Task: estimate the r²SCAN on r²SCAN+rVV10 geometries result for the adsorbed product of the step O-H* + InMe3 → O-InMe2* + CH4 on hydroxylated wurtzite ZnO(101̄0) with 3.0 terminal OH, 3.0 bridging OH and 3.0 H₂O per nm² (coverage 0.75 per nm²) (remark: the product may have lower forms).
Answer: vacuum-level shift upon adsorption (vs. the adsorbate-free surface) -0.14 eV

Q: What does rev-vdW-DF2 give for the band of the symmetric As-H stretch of AsH2 bonded to Ge (one mode per cell) at the reacting site after the step AsH3(g) → AsH2* + H* (at the two atoms of one dimer (bare Ge and bare Ge)) on (2×1) reconstruction of clean Ge(001) (2.6 nm² cell) (remark: the product may have lower forms)?
A: The average length of the stretching bonds is 1.543 Å.

Task: estimate the r²SCAN on rescaled PBEsol geometries result for a free-standing 1.8 nm thick (111) film of Ni [Fm-3m] (9 atomic layers).
Answer: maximum atomic magnetic moment 0.80 Bohr magnetons, min. on-site moment μ_min (negative if antiparallel to μ_max) 0.72 Bohr magnetons and summed site magnetic moments Σm_i per 9-atom cell 6.82 Bohr magnetons

Q: What does finite-field PBEsol give for those unreacted Si-H bonds that were held in place (3 per cell) around the step N-H* + SiMe3(NMe2) → N-SiMe3* + HNMe2 on Si(100)-(2×1), with one NH2 and one H on each dimer, and every NH2 on the same side of the row (1.2 nm² cell) (remark: not checked against measurements; the product may have lower forms; each bond is taken as a local mode)?
A: The total IR intensity of their stretching modes after the reaction step (electric field normal to the surface) is 46 km/mol.

Q: What does TASK on r²SCAN geometries give for Si₃Ge (P-4m2 phase) in which phosphorus substitutes for 0.521% of the silicon (1.9×10²⁰ P atoms per cubic centimeter) (ordered alloy, periodic array of neutral dopants, site beside 4 Si, at the undoped r2SCAN lattice, site symmetry -42m, no spin-orbit coupling) (remark: the same calculation in HSE06 missed its lab check; another form is close in energy, and other methods may prefer it)?
A: The electron optical mass (pristine host, rigid-band model, same carrier concentration) is 0.446 m₀ and the bare plasma frequency ω_p of the pristine host under rigid-band n-type doping to the same carrier density is 0.763 eV.

Q: What does rev-vdW-DF2 give for the reaction RhO(EtCp)* → RhO* + (EtCp)* on Rh(100) (remark: this method puts whole depositions too far uphill; a bond is so stretched that an adsorbate may be little more than its pieces)?
A: The ΔE_r (each adsorbed species calculated separately) is -0.25 eV.

Q: What does binary-encounter-Bethe (BEB) theory on G0W0 levels//ωB97X-D3(BJ) give for gaseous AlF3(OMe2) (name: (dimethyl ether)trifluoroaluminium) (remark: not checked against measurements)?
A: The electron collisional ionisation rate coefficient in a Maxwellian plasma with kT_e = 2 eV is 5.2e-17 m³/s, the electron collisional ionisation rate coefficient in a Maxwellian plasma with kT_e = 3 eV is 8e-16 m³/s, the electron collisional ionisation rate coefficient in a Maxwellian plasma with kT_e = 5 eV is 8.3e-15 m³/s and the electron collisional ionisation rate coefficient in a Maxwellian plasma with kT_e = 10 eV is 6.1e-14 m³/s.

Task: estimate the transition-state theory on HSE06-D3(BJ)//r²SCAN+rVV10 result for the reaction O-H* + SnCl2 → O-SnCl* + HCl (first ligand exchange) on hydroxylated rutile SnO2(110), with 4.7 terminal OH and 4.7 bridging OH per nm² (1.29 nm² cell) (remark: r2SCAN+rVV10 missed its lab check on barriers; a lower path may exist; other bonds change too; sensitive to the slab's thickness; the products lie above the transition state).
Answer: log10(k/s⁻¹) from the adsorbed state at 100 °C 1.0, log10(k/s⁻¹) from the adsorbed state at 200 °C 3.5, log10(k/s⁻¹) from the adsorbed state at 300 °C 5.2 and log10(k/s⁻¹) from the adsorbed state at 400 °C 6.3